DFT results

According to vdW-DF3-opt2, SnSi2Ge2O9 in C2 (remark: doubtful) has a harmonic average of the effective mass of holes over crystal directions of 3.001 mₑ. At the r2SCAN level, FePtCoNi5 in P4/mmm (remark: without LO-TO splitting) shows a top zone-centre optical mode of 279 cm^-1.